According to r2SCAN+rVV10 with HSE06 band edges, Si_Bi in rhombohedral Bi₂Te₃ (R-3m) (best-case growth conditions for incorporation, μ_Si = 0 eV and μ_Bi = -0.25 eV with the elemental standard states as zero) (remark: not checked against measurements) has a defect formation energy at the valence band maximum (q = +1) of 0.82 eV, a defect formation energy at the valence band maximum (q = 0) of 1.37 eV, a defect formation energy at the valence band maximum (q = -1) of 1.48 eV and a defect formation energy with E_F halfway between the VBM and CBM of 1.05 eV.